crystal	space group	system	theory	remark	result
CaP2Zn2(11-20) surface	P-3m1, No. 164	4.0 Å film	WC	doubtful: it includes the strain energy of another functional's geometry	surface energy 0.8 J m⁻²
Mo3N4Ti	P-6m2, No. 187	-	PET-OMAD-S (machine-learned potential)	-	second-order elastic constant C44 213.8 GPa; Voigt-Reuss-Hill Poisson ratio ν_VRH 0.235